Simulation summary

SrRu2O6 (No. 162), +1.5% shear deformation between [1-100] and [0001] by DFT-r2SCAN → strain energy per atom 0.371 meV/atom, τ 0.583 GPa